Computed values

LDA run on Ni6BSi2 (P31m, No. 157), B_Ni^{0} (12-fold site), 27 atoms per supercell, pure elements as reference (remark: doubtful: it includes the strain energy of another functional's geometry) finished: formation enthalpy = 1.58 eV